Computed values

unsupported (110) nanosheet comprising 6 cationic layers of t-ZrO₂ (P42/nmc), planes indexed in a 3.6 × 3.6 × 5.2 Å lattice, (1×2) surface mesh, bare surfaces, constrained to retain its symmetry
functional: r²SCAN+rVV10
remark: not checked against measurements; keeps its phase only while its symmetry is held
surface energy (mean of both faces): 2.1 J/m2
energy relative to the bulk monoclinic (P21/c) phase: 625.3 meV per cation
energy above the lowest structure found for this film: 122 meV per cation
magnitude of the difference between its faces' vacuum levels: 0.00 eV

free-standing (001) slab of polar orthorhombic (Pca21) Hf₀.₅Zr₀.₅O₂ with 4 cation layers, P along c, Hf and Zr ordered on alternate planes, F⁻ adsorption on the positive side and F-for-O substitution on the negative side, 1 of each per 26 Å²
functional: PBEsol on r²SCAN+rVV10 geometries
remark: not checked against measurements
surface energy (mean of both faces, relative to the crystal and free HF and H2O at 0 K): 1.0 J/m2
energy relative to the bulk monoclinic (P21/c) phase and free HF and H2O at 0 K: 475.0 meV per cation
energy of the crystal that it was cut from relative to the bulk monoclinic (P21/c) phase: 55.8 meV per cation
vacuum level at the polarization's positive face minus that at its negative face: -0.95 eV

free-standing (111) slab of polar orthorhombic (Pca21) HfO₂ with 8 cation layers, P along c, 1 F⁻ adsorbed on the P+ surface and 1 F substituting for O on the P− surface per 45 Å²
functional: LDA on r²SCAN+rVV10 geometries
remark: not checked against measurements
surface energy (mean of both faces, relative to the crystal and free HF and H2O at 0 K): 1.0 J/m2
energy relative to the bulk monoclinic (P21/c) phase and free HF and H2O at 0 K: 230.8 meV per cation
energy of the crystal that it was cut from relative to the bulk monoclinic (P21/c) phase: 48.6 meV per cation
energy change from the bare film (per pair of charges put on the faces, taking up HF and giving off H2O, negative if favorable): -4.183 eV
vacuum level at the polarization's positive face minus that at its negative face: 0.73 eV

orthorhombic NiSi(111) slab (space group Pnma), outer planes as cut: Ni/Si/Ni/Ni at depths of 0.0/0.2/1.0/1.2 Å, axes: 5.2 × 3.4 × 5.6 Å
functional: r²SCAN+rVV10//rev-vdW-DF2
remark: not checked against measurements; the surface reconstructs far from this termination
surface energy (at mid-range chemical potentials): 2.8 J/m2

self-supporting (100)-cut sheet of tetragonal anatase (I41/amd) TiO₂ made up of 6 layers of cations, nothing adsorbed on either face
functional: LDA on r²SCAN+rVV10 geometries
remark: not checked against measurements
surface energy (mean of both faces): 0.9 J/m2
magnitude of the difference between its faces' vacuum levels: 0.00 eV

WSi₂, (2 1 1̄) face, C11b structure, unreconstructed, vicinal to (110), second lowest-energy edge termination in PBEsol at midway chemical potentials, whose least coordinated atom is Si with 5 neighbours, with 1 more Si atom per period than the crystal and its terraces would have
functional: LDA on rescaled PBEsol geometries
remark: not checked against measurements
surface energy (chemical potentials midway between the pure elements' limits): 2.7 J/m2